DFT results

- LiK2BiCl6 (space group R3): WC V/N 28 A^3/atom
- TiCo4Ga (space group F-43m), lattice fixed to that of LuCo4Ga: DFT (r2SCAN) (remark: doubtful; without LO-TO splitting) maximum zone-center phonon frequency (no LO-TO splitting) 326 cm⁻¹
- HfSnO4 (space group Cmmm): N12-SX computed Eg^dir 4.372 eV
- Y2ZrIn2 (space group Immm): SevenNet-l3i5 (machine-learned potential) (remark: doubtful: it relaxed to a cell whose proportions differ from the given one's by over 8%; without LO-TO splitting) maximum zone-center phonon frequency (no LO-TO splitting) 167 cm⁻¹
- Ir2Ag5 (space group C2/m): DFT (r2SCAN) minimum optical phonon frequency ω_min at the Γ point (imaginary modes negative) 70.63 cm⁻¹
- Ga4Al3As3Sb4 (space group R3m): DFT (PBEsol) E_f -0.2 eV per atom
- Ce3GaO (space group Pm-3m): MS-PBEl largest on-site spin moment 0.565 μB
- Ni3SnN (space group Pm-3m), (111) in-plane biaxial strain of +3%, no out-of-plane cell relaxation: HISS DOS within ~0.2 eV of EF 0.380 states/eV per atom, strain energy per atom 24.13 meV/atom, half-trace of the in-plane stress tensor (compression negative) 10.68 GPa
- K5AgO2S (space group P4/mmm): DFT (PBEsol) incompressibility 27 GPa
- SrAgSCl (space group P4/nmm), -1.2% uniaxial strain along [001]: PBE0 computed Eg^dir 2.875 eV
- SrHg2As2 (space group R-3m), on the lattice of SrSn2As2: DFT (PBEsol) mean nearest-neighbour distance 2.663 Å, average of the 3 shortest interatomic distances from the Hg site 2.536 Å
- SnPb3CGe3 (space group P3m1): DFT (PBEsol) (remark: without LO-TO splitting) maximum zone-center phonon frequency (no LO-TO splitting) 443 cm⁻¹